* Zr-Hf-Co compound ZrHf₄Co [P4/mmm], [001] axis strained uniaxially by +2.4%: GGA-PBEsol volume 19.5 Å^3/atom
* CsNaLaRuO₆ [F-43m]: SCAN+rVV10 density of states within about 0.2 eV of the Fermi energy 0.525 states/eV per atom
* BaAg₂MnS₄ (barium silver manganese sulfide) [I222]: PBEsol+DMFT largest persistent d-electron local moment in the paramagnet 3.543 μB, largest instantaneous d-shell moment m_inst 3.749 μB
* Zr₂ZnC (zirconium zinc carbide) [P6₃/mmc]: PET-MAD-S 1.6 (machine-learned potential) minimum optical phonon frequency ω_min at the Γ point (imaginary modes negative) 45.07 1/cm
* Fe2RuNi2Cu [C2], spins parallel: HSE net spin moment 1.48 μB/atom
* NbSn4S8Se2 [P3m1]: HSE calculated band gap 0.00 eV
* In₂AlP₃ (indium aluminum phosphide) [C2/m], +2.25% equibiaxial strain in (001): SCAN+rVV10 reflectance (589 nm) 52.06 %, n(589 nm) 3.888, 589 nm extinction coefficient 2.924, n(193 nm) 1.044, 193 nm extinction coefficient 2.468
* Hf-Ni-Cu-Al compound Hf₂Ni₃CuAl₂ [P3m1], at a pressure of 9 GPa: DFT-LDA density of states within about 0.2 eV of the Fermi energy 0.449 states/eV per atom
* Ti-V compound TiV₅ [P-3m1]: GGA-PBEsol calculated band gap 0.00 eV
* Y-Au-In compound Y₂Au₄In₃ [P-3m1]: AM05 density of states within about 0.2 eV of the Fermi energy 0.361 states/eV per atom
* ScGeNO₂ [Imma]: MACE-MPA-0 (machine-learned potential) enthalpy of formation -1.77 eV per atom
* Ir4Ni3Ag [P-4m2]: r²SCAN density of states within about 0.2 eV of the Fermi energy 1.091 states/eV per atom
* Mg₇SnO₈ (magnesium tin oxide) [R-3m]: mBJ (remark: doubtful: the gap is so narrow that the bands may be inverted) m_e* 0.50 mₑ
* Nb-Mn-Ga compound NbMnGa [P6₃/mmc]: r²SCAN (remark: doubtful) DOS spin polarization near E_F 7.69 %, G_VRH 77.44 GPa, Hill Young's modulus E_H 194.5 GPa, elastic modulus C11 263.6 GPa, elastic modulus C12 89.93 GPa, elastic modulus C13 66.08 GPa
* Ag-Li compound AgLi₈ [I4/mmm]: PET-OMat-S (machine-learned potential) volume 18.5 Å^3/atom
* ordered Hf₀.₅Zr₀.₅IrCoTl [P-4m2]: r²SCAN enthalpy of formation -0.24 eV per atom